Task: estimate the B3LYP-D4/C-PCM with no outer waters result for aqueous [Ge(C3H3O4)(OH)3] (tetrahedral, singlet, ligand bound by 1 carboxyl O, protonated at carboxyl O; ligand, in any protonation state: malonate).
Answer: maximum harmonic frequency ω_max 3775 cm^-1